## ordered Ba₀.₅Ca₀.₅B₆ [Fm3̄m, No. 225]
r²SCAN results
11 component of the elastic stiffness tensor in Voigt notation: 423 GPa
12 component of the elastic stiffness tensor in Voigt notation: 17.9 GPa
44 component of the elastic stiffness tensor in Voigt notation: 82.9 GPa

## Ni20Sn3B6 [Fm-3m]
r²SCAN results
11 component of the elastic stiffness tensor in Voigt notation: 329 GPa
12 component of the elastic stiffness tensor in Voigt notation: 181 GPa
44 component of the elastic stiffness tensor in Voigt notation: 87.5 GPa